Calculated properties

S4SbTa (Cm), at 4.5 GPa by PBE+D3(BJ) -> unit cell dimension a 11.35 Å, cell length b 3.368 Å, lattice constant c 6.223 Å, calculated density 6.146 g cm⁻³, mean nearest-neighbour distance 2.466 Å, minimum first-shell distance around Ta 2.403 Å
Cu2H2OS (Pm), -0.8% (001) biaxial strain by GGA-PBE -> unit cell dimension a 4.259 Å, cell length b 3.730 Å, lattice constant c 4.468 Å, calculated density 4.145 g cm⁻³, mean nearest-neighbour distance 1.486 Å, minimum first-shell distance around Cu 2.001 Å
PbSnSTe (Pmmn), -1.2% uniaxial strain along [001] by GGA-PBE -> unit cell dimension a 4.395 Å, cell length b 6.251 Å, lattice constant c 8.667 Å, calculated density 6.773 g cm⁻³, mean nearest-neighbour distance 2.993 Å, minimum first-shell distance around S 2.899 Å
HfMgZr2 (Pmm2), at 8 GPa by GGA-PBEsol -> unit cell dimension a 2.983 Å, cell length b 5.040 Å, lattice constant c 5.355 Å, calculated density 7.947 g cm⁻³, mean nearest-neighbour distance 2.983 Å
FeMn2Ni3 (Cmmm) by LDA -> unit cell dimension a 3.338 Å, cell length b 10.13 Å, lattice constant c 3.583 Å, calculated density 9.374 g cm⁻³, mean nearest-neighbour distance 2.342 Å
BiO3Ru (R3c) by GGA-PBE -> unit cell dimension a 5.796 Å, lattice constant c 12.73 Å, calculated density 9.631 g cm⁻³, mean nearest-neighbour distance 2.129 Å, minimum first-shell distance around O 2.067 Å, maximum first-shell bond length around oxygen 2.079 Å
ordered Hf0.25Ti0.75S2 (P4/mmm), at 5 GPa by GGA-PBEsol -> unit cell dimension a 4.169 Å, lattice constant c 11.79 Å, calculated density 4.687 g cm⁻³, mean nearest-neighbour distance 2.544 Å, Ti-site bond length averaged over the 8 nearest neighbours 2.540 Å
GaTe2Tl, sheet by GGA-PBEsol -> unit cell dimension a 4.192 Å, mean nearest-neighbour distance 2.694 Å, thickness between the outermost atoms 5.330 Å, minimum first-shell distance around Te 2.709 Å, maximum first-shell bond length around tellurium 2.851 Å